Relaxed structures from a DFT study of an ordered monolayer of the carboxylic acid C9H18O2 (R-COOH → RCOO* + ½ H2, R = octyl) on bare θ-TaN(0001), ending in Ta

They can include metastable forms, forms that only their symmetry keeps from distorting, and reference structures, such as a clean host or a free molecule. Many lattices were held, and may come from another functional. Learned potentials proposed many of the starting structures, and made any amorphous part.

A slab (18 C, 34 H, 15 N, 4 O and 20 Ta atoms), relaxed in rev-vdW-DF2 with the first 15 atoms held:
91
Lattice="-7.6124 1.465 0 -2.5375 -4.395 0 0 0 42" pbc="T T F"
Ta -5.075 -2.93 1
Ta -7.612 -1.465 1
Ta -2.538 -1.465 1
Ta -5.075 0 1
Ta 0 0 1
N -6.767 -2.93 2.44
N -1.692 -2.93 2.44
N -4.229 -1.465 2.44
N -6.767 0 2.44
N -1.692 0 2.44
Ta -5.075 -2.93 3.88
Ta -7.612 -1.465 3.88
Ta -2.538 -1.465 3.88
Ta -5.075 0 3.88
Ta 0 0 3.88
N -6.767 -2.929 5.33
N -1.691 -2.93 5.329
N -4.228 -1.466 5.327
N -6.768 0 5.327
N -1.691 0 5.328
Ta -2.537 -4.394 6.782
Ta -5.073 -2.93 6.78
Ta -7.615 -1.464 6.783
Ta -2.536 -1.463 6.783
Ta -5.075 -0.003 6.777
N -6.768 -2.934 8.231
N -1.701 -2.924 8.212
N -4.226 -1.472 8.202
N -6.768 -0.002 8.2
N -1.688 0.001 8.2
Ta -2.539 -4.389 9.717
Ta -5.077 -2.948 9.724
Ta -2.547 -1.473 9.725
Ta -7.598 -1.448 9.744
Ta -5.081 -0.002 9.65
C -6.778 -2.929 11.47
O -5.384 -2.929 11.69
O -7.369 -1.676 11.717
H -4.787 -0.675 11.723
O -2.608 -4.042 11.758
O -2.476 -1.809 11.762
C -4.949 0.333 12.218
H -6.029 0.526 12.253
C -2.473 -2.93 12.39
H -3.34 -0.047 13.616
C -4.424 0.152 13.655
C -2.204 -2.94 13.859
H -4.951 -1.926 13.925
H -8.71 -1.52 13.948
H -7.641 0.807 14.118
H -7.09 -3.276 14.177
H -2.504 -1.969 14.281
H -6.247 -0.81 14.325
C -5.153 -0.958 14.416
C -2.833 -4.105 14.616
H -3.934 -4.027 14.552
C -4.773 -1.024 15.898
H -3.674 -1.131 15.995
C -2.394 -4.128 16.077
H -8.903 -2.752 16.125
H -5.204 -3.128 16.16
H -7.857 -0.37 16.406
H -5.02 -0.064 16.389
H -2.638 -3.161 16.554
H -6.552 -2.065 16.557
C -5.453 -2.169 16.651
H -1.595 -0.776 16.817
C -8.106 0.6 16.877
C -5.083 -2.251 18.134
H -3.984 -2.353 18.232
H -2.979 0.038 18.342
C -7.68 0.582 18.344
H -6.58 0.476 18.401
H -5.341 -1.301 18.638
H -8.137 -1.505 18.669
H -2.834 -4.3 18.804
H -6.858 -3.303 18.777
C -5.761 -3.413 18.862
H -1.827 -1.869 19.127
C -8.339 -0.532 19.155
C -5.368 -3.523 20.334
H -4.278 -3.649 20.442
H -6.776 -0.694 20.637
C -7.877 -0.587 20.612
H -3.315 0.01 20.822
H -8.312 -2.7 20.938
H -5.652 -2.619 20.895
H -8.095 0.377 21.103
H -2.011 -3.067 21.425
C -8.527 -1.722 21.398
H -8.171 -1.756 22.439

A slab (18 C, 34 H, 15 N, 4 O and 20 Ta atoms), relaxed in rev-vdW-DF2 with the first 15 atoms held:
91
Lattice="-7.6124 1.465 0 -2.5375 -4.395 0 0 0 42" pbc="T T F"
Ta -5.075 -2.93 1
Ta -7.612 -1.465 1
Ta -2.538 -1.465 1
Ta -5.075 0 1
Ta 0 0 1
N -6.767 -2.93 2.44
N -1.692 -2.93 2.44
N -4.229 -1.465 2.44
N -6.767 0 2.44
N -1.692 0 2.44
Ta -5.075 -2.93 3.88
Ta -7.612 -1.465 3.88
Ta -2.538 -1.465 3.88
Ta -5.075 0 3.88
Ta 0 0 3.88
N -6.767 -2.93 5.33
N -1.691 -2.93 5.329
N -4.228 -1.466 5.326
N -6.769 0 5.328
N -1.691 0 5.328
Ta -2.537 -4.394 6.784
Ta -5.073 -2.93 6.78
Ta -7.615 -1.464 6.783
Ta -2.536 -1.463 6.78
Ta -5.076 -0.003 6.777
N -6.769 -2.935 8.232
N -1.699 -2.928 8.212
N -4.231 -1.469 8.202
N -6.773 0 8.203
N -1.685 0.001 8.2
Ta -5.072 -2.946 9.726
Ta -7.601 -1.457 9.741
Ta -2.536 -1.473 9.709
Ta -5.082 -0.004 9.652
Ta -0.004 -0.003 9.729
C -6.722 -2.945 11.47
O -5.338 -2.878 11.707
O -2.47 -1.832 11.727
O -7.395 -1.729 11.705
O -2.604 -4.065 11.799
H -5.861 0.051 11.75
H -4.204 -0.624 12.063
C -4.836 0.267 12.178
C -2.57 -2.928 12.394
C -5.058 0.487 13.683
H -8.149 -2.971 13.838
C -2.637 -2.811 13.885
H -6.796 -0.774 13.904
H -3.061 -1.818 14.114
H -5.28 -1.63 14.098
H -4.063 0.629 14.145
H -4.439 -3.954 14.167
H -9.207 -1.309 14.261
C -5.788 -0.68 14.348
H -0.423 -0.499 14.374
C -3.419 -3.914 14.591
C -5.887 -0.525 15.865
C -3.47 -3.667 16.098
H -7.689 -1.693 16.118
H -6.356 0.446 16.111
H -3.923 -2.677 16.294
H -6.204 -2.622 16.295
H -4.868 -0.476 16.298
H -2.436 -3.599 16.493
C -6.667 -1.649 16.544
H -2.738 -0.391 16.502
H -1.257 -1.335 16.665
C -1.696 -0.341 16.874
C -6.76 -1.508 18.064
H -8.572 -2.659 18.291
H -7.218 -0.535 18.321
C -1.706 -0.093 18.382
H -5.739 -1.48 18.494
H -4.559 0.79 18.454
H -4.663 -3.486 18.587
C -7.554 -2.636 18.723
H -3.539 -1.149 18.828
H -0.663 -0.058 18.754
H -2.094 -2.15 18.938
C -2.486 -1.142 19.17
C -7.644 -2.512 20.242
H -8.154 -1.582 20.538
H -6.64 -2.493 20.697
C -2.448 -0.91 20.681
H -5.659 1.039 20.687
H -2.776 0.122 20.897
H -1.4 -0.97 21.031
H -4.371 -1.809 21.154
H -3.002 -2.935 21.28
C -3.315 -1.894 21.461
H -3.266 -1.71 22.545

A slab (18 C, 34 H, 15 N, 4 O and 20 Ta atoms), relaxed in rev-vdW-DF2 with the first 15 atoms held:
91
Lattice="-7.6124 1.465 0 -2.5375 -4.395 0 0 0 42" pbc="T T F"
Ta -5.075 -2.93 1
Ta -7.612 -1.465 1
Ta -2.538 -1.465 1
Ta -5.075 0 1
Ta 0 0 1
N -6.767 -2.93 2.44
N -1.692 -2.93 2.44
N -4.229 -1.465 2.44
N -6.767 0 2.44
N -1.692 0 2.44
Ta -5.075 -2.93 3.88
Ta -7.612 -1.465 3.88
Ta -2.538 -1.465 3.88
Ta -5.075 0 3.88
Ta 0 0 3.88
N -6.768 -2.93 5.326
N -1.692 -2.931 5.327
N -4.229 -1.464 5.325
N -6.767 0 5.327
N -1.691 -0.001 5.327
Ta -5.073 -2.929 6.778
Ta -7.614 -1.462 6.783
Ta -2.539 -1.466 6.784
Ta -5.076 -0.003 6.781
Ta -7.61 1.464 6.785
N -6.76 -2.93 8.193
N -1.694 -2.928 8.21
N -4.223 -1.461 8.199
N -6.771 0 8.222
N -1.699 0.004 8.209
Ta -2.543 -4.392 9.711
Ta -5.102 -2.961 9.673
Ta -7.62 -1.467 9.705
Ta -2.55 -1.471 9.75
Ta -5.043 0.019 9.734
C -3.412 -0.047 11.517
O -2.814 -1.301 11.725
O -4.802 -0.071 11.713
O -7.576 1.097 11.748
H -5.393 -2.302 11.761
O -7.649 -1.142 11.755
H -4.157 -3.509 12.276
C -5.236 -3.311 12.254
C -7.676 -0.02 12.379
C -5.746 -3.126 13.696
H -6.83 -2.926 13.664
H -1.431 -1.441 13.945
C -7.938 -0.011 13.851
H -5.202 -1.051 13.957
H -2.499 -3.756 14.098
H -3.078 0.301 14.217
H -7.628 -0.98 14.27
H -3.92 -2.177 14.379
C -5.013 -2.018 14.456
H -6.213 1.078 14.554
C -7.314 1.158 14.606
C -5.412 -1.94 15.933
H -6.511 -1.82 16.013
H -1.258 -0.168 16.098
C -7.768 1.193 16.063
H -4.964 0.16 16.194
H -5.184 -2.901 16.431
H -2.278 -2.571 16.39
H -7.543 0.223 16.545
H -3.632 -0.915 16.615
C -4.731 -0.8 16.692
H -8.561 -2.183 16.823
C -2.05 -3.542 16.868
C -5.125 -0.708 18.168
H -6.223 -0.589 18.248
C -2.497 -3.516 18.328
H -3.597 -3.393 18.368
H -7.203 -3.004 18.387
H -4.891 -1.662 18.678
H -2.018 -1.435 18.661
H -3.343 0.318 18.835
H -7.365 1.363 18.793
C -4.44 0.443 18.906
C -1.834 -2.412 19.148
H -8.348 -1.088 19.132
C -4.85 0.555 20.374
H -5.938 0.698 20.469
C -2.311 -2.354 20.599
H -3.411 -2.236 20.613
H -6.893 -2.988 20.87
H -4.588 -0.356 20.935
H -1.861 -0.245 20.935
H -2.107 -3.321 21.091
C -1.658 -1.226 21.395
H -8.176 0.109 21.43
H -2.023 -1.193 22.433

A slab (9 C, 17 H, 9 N, 2 O and 12 Ta atoms), relaxed in rev-vdW-DF2 with the first 9 atoms held:
49
Lattice="2.5375 4.395 0 -5.0749 0 0 0 0 42" pbc="T T F"
Ta 0 0 1
Ta -2.538 1.465 1
Ta 0 2.93 1
N -1.692 0 2.44
N 0.846 1.465 2.44
N -1.692 2.93 2.44
Ta 0 0 3.88
Ta -2.538 1.465 3.88
Ta 0 2.93 3.88
N -1.694 0.001 5.329
N 0.846 1.465 5.332
N -1.691 2.928 5.329
Ta -2.534 1.464 6.784
Ta -0.002 2.932 6.783
Ta 2.536 4.393 6.779
N -1.696 0.003 8.202
N 0.843 1.46 8.238
N -1.69 2.931 8.203
Ta -5.066 0.012 9.66
Ta -0.011 2.92 9.738
Ta -2.535 1.45 9.753
C -4.194 1.462 11.483
O -2.811 1.557 11.712
O 0.215 2.688 11.686
H 1.853 4.292 11.723
C -4.837 0.309 12.251
H -1.572 3.888 12.368
H -0.963 1.624 13.485
C -0.288 0.766 13.629
H 0.65 3.729 13.819
H 0.588 1.13 14.2
C 1.52 4.07 14.408
H -2.901 3.183 14.532
H -2.059 1.109 15.648
C -1.491 0.166 15.779
H -0.706 3.303 15.863
H -0.619 0.424 16.411
C 0.163 3.547 16.505
H 0.719 2.596 16.632
H -3.412 0.591 17.749
H -2.121 2.802 17.889
C -0.339 4.024 17.87
H 0.523 4.238 18.531
C -1.264 3.016 18.554
H -0.726 2.056 18.67
H -4.869 0.037 19.827
C -1.773 3.485 19.916
H -2.446 2.743 20.375
H -0.938 3.659 20.616

A slab (9 C, 17 H, 9 N, 2 O and 12 Ta atoms), relaxed in rev-vdW-DF2 with the first 9 atoms held:
49
Lattice="2.5375 4.395 0 -5.0749 0 0 0 0 42" pbc="T T F"
Ta 0 0 1
Ta -2.538 1.465 1
Ta 0 2.93 1
N -1.692 0 2.44
N 0.846 1.465 2.44
N -1.692 2.93 2.44
Ta 0 0 3.88
Ta -2.538 1.465 3.88
Ta 0 2.93 3.88
N 0.844 1.466 5.339
N -1.69 2.932 5.334
N 0.846 4.393 5.341
Ta 0.001 0.003 6.786
Ta -2.539 1.465 6.773
Ta 0.001 2.928 6.786
N -1.681 0.008 8.239
N -4.229 1.459 8.216
N -1.687 2.956 8.225
Ta -2.536 1.515 9.617
Ta -0.054 2.99 9.704
Ta -2.51 4.372 9.717
O -1.777 0.159 11.064
O -3.942 1.044 11.268
C -0.652 4.217 11.501
H -2.543 2.749 12.76
C -0.648 3.778 12.937
H 0.008 2.889 12.998
C -2.037 3.428 13.473
H 2.417 4.342 13.524
H -2.719 0.175 13.56
H -3.888 1.794 14.763
H -1.353 1.835 14.761
C -1.953 2.763 14.848
C -3.309 2.426 15.464
H -1.389 3.417 15.542
H 1.175 3.355 15.589
H -2.599 0.782 16.676
H -0.047 0.741 16.766
C -3.187 1.713 16.81
C 0.546 1.374 17.456
H -2.595 2.341 17.504
H -0.043 2.303 17.589
H -1.274 4.127 18.664
C -4.39 0.665 18.804
H 1.262 4.1 18.803
C -0.659 0.346 19.455
H -3.787 1.295 19.484
H -1.234 1.268 19.646
H 2.005 4.22 20.417

A slab (9 C, 17 H, 9 N, 2 O and 12 Ta atoms), relaxed in rev-vdW-DF2 with the first 9 atoms held:
49
Lattice="2.5375 4.395 0 -5.0749 0 0 0 0 42" pbc="T T F"
Ta 0 0 1
Ta -2.538 1.465 1
Ta 0 2.93 1
N -1.692 0 2.44
N 0.846 1.465 2.44
N -1.692 2.93 2.44
Ta 0 0 3.88
Ta -2.538 1.465 3.88
Ta 0 2.93 3.88
N -1.694 0 5.328
N 0.846 1.465 5.33
N -1.69 2.929 5.328
Ta -2.534 1.465 6.782
Ta -0.002 2.933 6.782
Ta 2.536 4.393 6.777
N -1.696 0.002 8.2
N 0.844 1.463 8.235
N -1.687 2.931 8.202
Ta -5.066 0.012 9.653
Ta -2.535 1.451 9.746
Ta -0.012 2.92 9.744
C -4.208 1.457 11.476
O -2.821 1.553 11.697
O 0.206 2.681 11.699
H 1.9 4.201 11.66
C -4.838 0.282 12.223
H -1.537 3.903 12.387
H -1.136 1.511 13.356
C -0.407 0.712 13.554
H -3.657 1.79 14.03
H 1.564 4.25 13.961
C 0.654 1.188 14.553
H -3.885 0.317 14.972
H -0.391 2.936 15.233
C 0.062 2.03 15.681
H -0.769 1.486 16.17
H -3.061 2.799 16.229
C 1.094 2.442 16.733
H -2.148 0.05 17.1
H -3.683 1.552 17.318
C 0.589 3.526 17.682
H -0.384 3.22 18.11
H -2.523 4.081 18.394
C 1.559 3.846 18.82
H -1.528 1.537 19.108
H 1.696 2.942 19.44
C -1.443 0.611 19.697
H -2.433 0.405 20.138
H -0.742 0.803 20.524

A slab (9 C, 17 H, 9 N, 2 O and 12 Ta atoms), relaxed in rev-vdW-DF2 with the first 9 atoms held:
49
Lattice="2.5375 4.395 0 -5.0749 0 0 0 0 42" pbc="T T F"
Ta 0 0 1
Ta -2.538 1.465 1
Ta 0 2.93 1
N -1.692 0 2.44
N 0.846 1.465 2.44
N -1.692 2.93 2.44
Ta 0 0 3.88
Ta -2.538 1.465 3.88
Ta 0 2.93 3.88
N -1.691 0.001 5.325
N -4.228 1.463 5.325
N -1.692 2.931 5.326
Ta -5.073 0.002 6.785
Ta -2.541 1.466 6.783
Ta 0.001 2.927 6.778
N -4.225 1.458 8.201
N -1.684 2.93 8.211
N 0.842 4.391 8.208
Ta -2.52 1.451 9.737
Ta -0.013 2.969 9.662
Ta -2.545 4.38 9.75
C -3.441 0.025 11.51
O -4.82 0.144 11.711
O -2.794 1.258 11.685
H 0.608 2.788 11.72
C -0.269 3.267 12.272
H -1.023 2.484 12.433
H -1.526 0.186 13.424
C 0.335 3.733 13.612
H -3.156 2.283 13.717
H -0.505 4.112 14.226
C 1.097 2.642 14.358
H 0.441 1.766 14.534
H 2.231 4.078 15.507
H -1.649 1.884 15.654
C 1.67 3.139 15.686
C -2.476 2.125 16.349
H 0.848 3.406 16.378
H -3.022 1.173 16.505
H -1.353 3.551 17.53
H -0.127 1.356 17.623
C -1.896 2.596 17.682
C -0.955 1.577 18.323
H -2.72 2.826 18.385
H -1.497 0.622 18.457
H 0.175 2.979 19.556
C -0.391 2.038 19.665
H 0.29 1.288 20.1
H -1.198 2.222 20.393

A slab (18 C, 34 H, 21 N, 4 O and 28 Ta atoms), relaxed in rev-vdW-DF2 with the first 21 atoms held:
105
Lattice="-10.1499 2.93 0 -2.5375 -4.395 0 0 0 42" pbc="T T F"
Ta -5.075 -2.93 1
Ta -7.612 -1.465 1
Ta -2.538 -1.465 1
Ta -10.15 0 1
Ta -5.075 0 1
Ta 0 0 1
Ta -7.612 1.465 1
N -6.767 -2.93 2.44
N -1.692 -2.93 2.44
N -9.304 -1.465 2.44
N -4.229 -1.465 2.44
N -6.767 0 2.44
N -1.692 0 2.44
N -9.304 1.465 2.44
Ta -5.075 -2.93 3.88
Ta -7.612 -1.465 3.88
Ta -2.538 -1.465 3.88
Ta -10.15 0 3.88
Ta -5.075 0 3.88
Ta 0 0 3.88
Ta -7.612 1.465 3.88
N -6.765 -2.929 5.339
N -1.69 -2.927 5.335
N -9.302 -1.464 5.338
N -4.227 -1.467 5.342
N -6.768 -0.001 5.343
N -1.696 0.002 5.342
N -9.302 1.463 5.339
Ta -5.075 -2.927 6.793
Ta -7.616 -1.466 6.787
Ta -2.537 -1.464 6.788
Ta -10.144 -0.002 6.781
Ta -5.072 -0.002 6.777
Ta -0.001 0 6.767
Ta -7.61 1.468 6.784
N -6.754 -2.922 8.229
N -9.318 -1.476 8.234
N -4.231 -1.465 8.236
N -11.828 0.015 8.202
N -6.761 0.013 8.234
N -1.69 0.01 8.24
N -9.287 1.474 8.225
Ta -12.648 -1.421 9.6
Ta -5.048 0.014 9.629
Ta -5.125 -2.905 9.732
Ta -7.594 -1.477 9.687
Ta -2.451 -1.487 9.701
Ta -10.181 -0.004 9.679
Ta -7.589 1.473 9.704
O -1.449 -0.168 11.123
O -6.658 -0.036 11.06
O -9.585 1.498 11.132
O -4.762 -1.426 11.277
C -0.879 -1.5 11.45
C -6.194 -1.412 11.506
H -11.028 -1.021 12.475
H -3.884 0.605 12.799
C -1.139 -1.851 12.887
H -2.239 -1.838 13.016
C -6.537 -1.636 12.956
H -7.637 -1.575 13.051
C -10.741 -0.296 13.261
H -9.635 -0.272 13.252
H -4.934 -3.028 13.382
C -6.037 -2.991 13.463
H -0.726 -1.06 13.544
H -6.102 -0.811 13.56
H -8.501 1.497 14.13
H -2.201 -3.727 14.613
C -11.242 -0.798 14.611
H -3.765 -1.035 14.718
H -9.627 -2.2 14.925
C -3.919 1.113 14.906
C -8.197 2.193 14.936
H -5.024 1.135 14.979
H -2.298 -0.256 15.324
C -3.404 -0.239 15.4
H -10.942 -0.099 15.415
H -6.091 -2.476 15.573
H -8.531 -0.44 15.846
H -9.795 1.684 16.304
C -8.687 1.674 16.286
H -3.665 -2.732 16.585
C -8.183 0.272 16.619
H -7.076 0.258 16.561
C -3.809 -0.586 16.833
H -4.914 -0.568 16.919
H -8.371 2.375 17.083
H -2.185 -1.973 17.18
C -3.289 -1.953 17.279
H -3.438 0.195 17.524
H -8.45 -2.354 17.575
C -8.618 -0.219 18
H -9.723 -0.202 18.06
C -8.101 -1.621 18.321
H -6.999 -1.644 18.312
H -0.977 -0.096 18.45
C -3.67 -2.329 18.711
H -4.772 -2.311 18.811
H -8.262 0.495 18.766
C -3.138 -3.701 19.122
H -12.186 -0.798 19.075
H -8.435 -1.965 19.313
H -3.289 -1.556 19.404
H -3.435 -3.963 20.15

A slab (18 C, 34 H, 21 N, 4 O and 28 Ta atoms), relaxed in rev-vdW-DF2 with the first 21 atoms held:
105
Lattice="-10.1499 2.93 0 -2.5375 -4.395 0 0 0 42" pbc="T T F"
Ta -5.075 -2.93 1
Ta -7.612 -1.465 1
Ta -2.538 -1.465 1
Ta -10.15 0 1
Ta -5.075 0 1
Ta 0 0 1
Ta -7.612 1.465 1
N -6.767 -2.93 2.44
N -1.692 -2.93 2.44
N -9.304 -1.465 2.44
N -4.229 -1.465 2.44
N -6.767 0 2.44
N -1.692 0 2.44
N -9.304 1.465 2.44
Ta -5.075 -2.93 3.88
Ta -7.612 -1.465 3.88
Ta -2.538 -1.465 3.88
Ta -10.15 0 3.88
Ta -5.075 0 3.88
Ta 0 0 3.88
Ta -7.612 1.465 3.88
N -6.772 -2.93 5.33
N -9.304 -1.466 5.336
N -4.228 -1.464 5.327
N -11.839 0.001 5.334
N -6.771 -0.005 5.337
N -1.687 -0.001 5.33
N -9.303 1.464 5.333
Ta -2.533 -4.389 6.785
Ta -5.076 -2.932 6.766
Ta -7.623 -1.469 6.793
Ta -2.531 -1.467 6.782
Ta -10.153 -0.002 6.791
Ta -5.076 -0.003 6.773
Ta -7.616 1.464 6.786
N -6.774 -2.934 8.209
N -1.689 -2.904 8.225
N -4.206 -1.479 8.189
N -6.79 -0.012 8.232
N -1.687 -0.005 8.198
N -9.309 1.474 8.206
N -9.315 -1.466 8.256
Ta -5.034 -2.914 9.598
Ta -5.089 -0.032 9.629
Ta -7.586 -1.532 9.73
Ta -0.033 -0.038 9.699
Ta -10.186 0.073 9.748
Ta -7.645 1.485 9.658
Ta -2.566 -1.414 9.796
O -6.738 0.11 11.024
O -8.915 -2.015 11.336
C -0.878 -1.466 11.546
C -5.702 1.162 11.457
H -2.302 -3.863 11.663
O -10.386 0.221 11.712
O -2.254 -1.545 11.779
C -0.212 -0.316 12.298
H -5.755 -2.649 12.413
H -8.327 2 12.64
H -4.772 -0.223 12.75
H -1.018 0.22 12.83
C -5.138 0.819 12.804
C -6.528 -2.659 13.22
C -9.231 2.188 13.241
H -6.89 -1.618 13.311
H -5.951 0.857 13.556
H -9.502 1.225 13.703
H -11.571 -0.15 13.923
H -9.327 -1.13 14.02
H -3.963 -2.157 14.299
C -11.45 -1.171 14.326
H -2.964 0.245 14.395
C -5.893 -3.124 14.53
C -10.025 -1.337 14.854
C -4.782 -2.212 15.045
H -7.322 2 15.141
H -12.177 -1.271 15.156
H -5.172 -1.182 15.153
H -6.684 -3.197 15.302
H -7.574 -0.286 15.589
H -9.917 0.613 15.795
C -9.682 -0.441 16.043
H -2.286 -1.743 16.211
H -3.858 -3.721 16.29
C -4.227 -2.683 16.39
C -8.214 -0.547 16.457
H -7.976 -1.6 16.701
C -3.114 -1.798 16.946
H -10.328 -0.7 16.904
H -5.055 -2.73 17.124
H -3.489 -0.763 17.06
H -5.713 0.464 17.17
H -8.079 1.393 17.401
C -7.839 0.341 17.644
C -6.364 0.222 18.028
H -2.179 -3.315 18.17
H -10.781 1.632 18.165
C -2.571 -2.288 18.289
H -6.118 -0.805 18.346
H -8.473 0.078 18.511
C -1.482 -1.382 18.861
H -6.099 0.903 18.853
H -3.406 -2.365 19.01
H -1.867 -0.364 19.035
H -1.096 -1.765 19.819

A slab (18 C, 34 H, 21 N, 4 O and 28 Ta atoms), relaxed in rev-vdW-DF2 with the first 21 atoms held:
105
Lattice="-10.1499 2.93 0 -2.5375 -4.395 0 0 0 42" pbc="T T F"
Ta -5.075 -2.93 1
Ta -7.612 -1.465 1
Ta -2.538 -1.465 1
Ta -10.15 0 1
Ta -5.075 0 1
Ta 0 0 1
Ta -7.612 1.465 1
N -6.767 -2.93 2.44
N -1.692 -2.93 2.44
N -9.304 -1.465 2.44
N -4.229 -1.465 2.44
N -6.767 0 2.44
N -1.692 0 2.44
N -9.304 1.465 2.44
Ta -5.075 -2.93 3.88
Ta -7.612 -1.465 3.88
Ta -2.538 -1.465 3.88
Ta -10.15 0 3.88
Ta -5.075 0 3.88
Ta 0 0 3.88
Ta -7.612 1.465 3.88
N -6.764 -2.933 5.331
N -1.692 -2.928 5.333
N -9.305 -1.465 5.325
N -4.227 -1.468 5.337
N -6.766 -0.003 5.333
N -1.692 0.003 5.337
N -9.307 1.468 5.328
Ta -2.539 -4.391 6.788
Ta -5.069 -2.933 6.795
Ta -7.619 -1.471 6.772
Ta -2.534 -1.462 6.792
Ta -10.15 0.003 6.777
Ta -5.071 -0.005 6.779
Ta -7.616 1.466 6.771
N -6.759 -2.926 8.214
N -9.326 -1.467 8.196
N -4.221 -1.466 8.243
N -11.824 -0.004 8.216
N -6.765 0.009 8.203
N -1.686 0.008 8.231
N -9.302 1.47 8.216
Ta -7.639 -1.452 9.64
Ta -7.592 1.467 9.649
Ta -5.147 -2.906 9.71
Ta -10.152 0.008 9.687
Ta -5.061 0.001 9.656
Ta -10.1 2.912 9.745
Ta -2.474 -1.489 9.752
O -6.702 -0.039 11.03
O -4.91 -1.492 11.283
C -6.309 -1.454 11.482
C -0.883 -1.355 11.555
O -2.276 -1.324 11.706
O -0.354 -0.072 11.704
H -10.04 -0.442 11.754
C -10.308 0.506 12.355
H -3.925 0.525 12.601
H -9.333 0.922 12.657
C -6.712 -1.735 12.899
H -7.815 -1.712 12.96
H -1.962 -3.224 13.235
C -6.176 -3.098 13.342
H -5.07 -3.084 13.338
H -10.273 -2.022 13.386
H -6.317 -0.93 13.552
C -11.094 -0.034 13.557
C -10.422 -1.257 14.178
H -11.186 0.777 14.303
H -3.842 -1.236 14.392
H -9.41 -0.995 14.544
H -5.261 0.853 14.701
C -4.153 0.882 14.717
H -9.702 2.26 14.95
H -7.854 0.536 15.129
C -3.615 -0.476 15.165
H -2.51 -0.43 15.221
C -11.229 -1.872 15.32
H -6.419 -2.743 15.466
C -8.02 1.291 15.925
H -11.387 -1.115 16.111
H -3.879 -3.039 16.233
H -7.013 1.568 16.29
H -5.288 -0.958 16.444
C -4.183 -0.914 16.514
H -9.813 0.36 16.707
H -7.939 -1.313 16.901
C -3.657 -2.265 16.994
H -2.552 -2.223 17.066
C -8.809 0.657 17.069
H -3.96 -0.142 17.276
C -8.11 -0.553 17.688
H -8.987 1.415 17.856
H -7.106 -0.25 18.039
H -1.361 -0.438 18.073
H -5.337 -2.736 18.267
C -4.234 -2.694 18.343
H -9.906 -1.468 18.523
C -3.696 -4.044 18.817
C -8.894 -1.171 18.845
H -2.604 -4.002 18.965
H -4.011 -1.917 19.097
H -8.394 -2.066 19.247
H -9.009 -0.45 19.671
H -1.613 0.039 19.77
